r²SCAN+rVV10 gives rhombohedral bismuth(III) telluride in R-3m (pressure: 3 GPa) a calculated E_g of 0.47 eV. When Bi2Te3 (R-3m) at ambient pressure is measured, the band gap is 0.15 eV (300 K). WC predicts that Co2HfGa in P4/mmm (+1.5% biaxial strain in the (001) plane) has a calculated E_g of 0.00 eV. DD-r²SCANH gives orthorhombic Ca2CdTe2S in Immm (cell parameters taken from Ca2MgTe2S) a calculated E_g of 1.90 eV. PBEsol predicts that trigonal ZrSn2S3Se3 in P3m1 ((0001)-plane biaxial strain: +1%) has a calculated E_g of 0.54 eV.